Simulation summary

clean TiN (100) facet, bis(ethylcyclopentadienyl)ruthenium adsorbed on a full inhibitor layer of diethyl sulfide (bound by Et2S → C2H5S* + C2H5*; 2.2 per nm²), 1.78 nm² cell by optB88-vdW//r²SCAN+rVV10 (remark: not checked against measurements) -> non-dissociative adsorption energy (negative if bound) -1.08 eV
bare tungsten(110), tris(cyclopentadienyl)lanthanum adsorbed on a full inhibitor layer of butanethiol (bound by BuSH → C4H9S* + ½ H2; 6.1 per nm²), 1.48 nm² cell by optB88-vdW//r²SCAN+rVV10 (remark: not checked against measurements) -> non-dissociative adsorption energy (negative if bound) -0.81 eV
SiOCH model surface of methylated a-SiO2 (2.8 Si-CH3/nm², 1.4 OH/nm²), bis(N,N'-diisopropylacetamidinato)cobalt adsorbed on a full inhibitor layer of (dimethylamino)trimethylsilane (bound by SiMe3(NMe2) + H* → SiC3H9* + C2H7N; 0.7 per nm²), 1.45 nm² cell by rev-vdW-DF2//r²SCAN+rVV10 (remark: not checked against measurements; one patch of a glass that a learned potential made; the slab may have a lower form) -> non-dissociative adsorption energy (negative if bound) -0.74 eV
a-HfO2 slab with 6.7 surface OH per nm², trimethylgallium adsorbed on a full inhibitor layer of butanethiol (bound by BuSH + OH* → C4H9S* + H2O; 3.3 per nm²), less one molecule per cell,, 1.19 nm² cell by optB88-vdW//r²SCAN+rVV10 (remark: not checked against measurements; one patch of a glass that a learned potential made) -> non-dissociative adsorption energy (negative if bound) -1.02 eV
bare Cu(100), tetrakis(dimethylamido)hafnium adsorbed on a full inhibitor layer of aniline (bound by aniline → C6H6N* + ½ H2; 3.9 per nm²), less one molecule per cell,, 1.01 nm² cell by rev-vdW-DF2//r²SCAN+rVV10 (remark: not checked against measurements) -> non-dissociative adsorption energy (negative if bound) -0.93 eV
bare Ru(0001), bis(ethylcyclopentadienyl)ruthenium adsorbed on a full inhibitor layer of CF3C2H4SH (bound by CF3C2H4SH → C3H4SF3* + ½ H2; 5.7 per nm²), 1.57 nm² cell by rev-vdW-DF2//r²SCAN+rVV10 (remark: not checked against measurements) -> non-dissociative adsorption energy (negative if bound) -0.46 eV